DFT results

Formula  Symmetry  Method  Elastic Debye temperature [K]
CsCl-type PdCa  Pm-3m  optB86b-vdW  238.3